DFT results

Formula, Case, Functional, Bader charge of N (ground state) [e], Change in the Bader charge of N (from the perfect crystal) [e]
β-Si₃N₄, "defect pair of an O dopant on a N site and a Mg dopant on a Si site, charge -1, on the N site with 3 Si at 1.73 Å, atom: N with 2 Si at 1.65 Å and 1 Mg at 1.93 Å, 1.9 Å from the defect", DFT (r2SCAN), -2.29, 0.02